Q: What does HSE06 give for NaAl$_2$S$_3$I (Cm) (fixed AgAl$_2$S$_3$I cell)?
A: The electron effective mass m* is 0.38 m₀.

Q: What does HSE06 give for Cd6S5Te (R3) (-0.5% uniaxial strain along [1-100])?
A: The electron effective mass m* is 0.16 m₀.

Task: estimate the PBEsol result for Ca3SiN3 (R-3) (remark: doubtful: two programs disagree under PBEsol).
Answer: electron effective mass m* 1.68 m₀

Task: estimate the rev-vdW-DF2 result for Sn$_3$Cl$_4$Br$_2$ (P$\bar{3}$m1).
Answer: electron effective mass m* 0.56 m₀